r2SCAN predicts that Nb4W3Rh [Pmmm] has a width of the photon-energy range with hyperbolic dispersion of 0.00 eV and an average interband ε₂ between 800 and 2500 nm of 62.
r2SCAN gives Al1 Au2 Sr1 [Pnma, #62] an unscreened plasma energy of the conduction electrons of 3.64 eV, a minimum unscreened plasma energy over polarizations of 3.18 eV, a lowest plasmon energy of 8.99 eV, a plasmonic FOM (−Re ε/Im ε) at 633 nm of 0.51, a fraction of incident sunlight absorbed by an opaque specimen of 35 % and a T$_{vis}$ of a 10 nm film of 31 %.
r2SCAN predicts that Ir3 Mn1 Np2 [R$\bar{3}$m, #166] has an interband part of Im ε(ω) at a photon energy of 3 eV of 19 and an interband part of Im ε(ω) at a photon energy of 5 eV of 10.
r²SCAN+U predicts that colquiriite-type LiCaNiF$_{6}$ has a dE_g/dP of -7.6 meV/GPa, a computed dE_g/d ln V of 0.54 eV, a computed direct-gap volume deformation potential a$_{V}$ of 0.53 eV, a volume scaling exponent of the magnetic moment of 0.01 and a modulus of hydrostatic compression of 70.7 GPa.
r2SCAN gives Au7 Ge1 [Fm$\bar{3}$m, #225] a real part of the dielectric constant at a wavelength of 633 nm of -15 and an imaginary part of the dielectric constant at a wavelength of 633 nm of 8.4.
r2SCAN gives Al3 C3 Hf4 Y2 [C2/c, #15] a V/N of 17.6 Å³ per atom.
r2SCAN gives Ca1 O6 Sn1 Y2 [R$\bar{3}$, #148] an electron density-of-states effective mass of 0.45 m₀, a N$_{c}$ at room temperature of 7.7e+18 cm^-3, a splitting between the lowest and second-lowest conduction bands of 1.04 eV, a hole effective mass of 2.1 m₀, a DOS effective mass m*$_{DOS}$ (holes) of 4.5 m₀ and a VB effective density of states at room temperature of 2.4e+20 cm^-3.
r²SCAN+U gives F4 Fe1 [P2$_{1}$2$_{1}$2$_{1}$, #19] a V/N of 12.3 Å³ per atom.